First-principles data

## triclinic Y$_4$Al$_2$SnPbSi$_4$ (space group P-1)
MACE-MPA-0 (machine-learned potential) results
average volume per atom: 21.7 Å3/atom

## Zn2SeTe (space group R3m), (11-20) surface, 4.2 Å film
LDA results
IP: 5.62 eV